Al11NaO17 (#194) | HSE06 | net magnetic moment 0.0 μB per atom
BiCl3 (#62) | HSE06 | calculated band gap 4.4 eV